Calculated properties

CdZnMg2Te4 (Pm)
functional: r2SCAN+SOC
heat of formation: -0.79 eV atom⁻¹

CuCd3 (P4/mmm)
functional: HSE06
remark: doubtful: it includes the strain energy of another functional's geometry
heat of formation: 0.03 eV atom⁻¹

Li2Ba2BiAs (P-6m2)
functional: PBEsol
heat of formation: -0.92 eV atom⁻¹

CaRbCsClI3 (Imm2)
functional: LDA
heat of formation: -2.03 eV atom⁻¹

Zn4HgSe4Te (Imm2)
functional: LDA
remark: doubtful: it includes the strain energy of another functional's geometry
heat of formation: -0.50 eV atom⁻¹

Pb4Br4ICl3 (Cm)
functional: rVV10
heat of formation: -1.21 eV atom⁻¹

HgZn3Mg4As4 (P1)
functional: MACE-MPA-0 (machine-learned potential)
remark: doubtful: it relaxed to a cell whose proportions differ from the given one's by over 8%
heat of formation: -0.27 eV atom⁻¹

MgRb2SiS4 (I-42m)
functional: r2SCAN+D3(BJ)-ATM+SOC
heat of formation: -1.43 eV atom⁻¹

Ge3Se4O2 (P1)
functional: SevenNet-0 (machine-learned potential)
heat of formation: -0.61 eV atom⁻¹

Cd6Te5Se (P31m)
functional: PBEsol
heat of formation: -0.41 eV atom⁻¹

HgAlSbTe (R3m)
functional: PBEsol
heat of formation: -0.14 eV atom⁻¹

CdBaOS (P6_3mc)
functional: SevenNet-l3i5 (machine-learned potential)
heat of formation: -1.67 eV atom⁻¹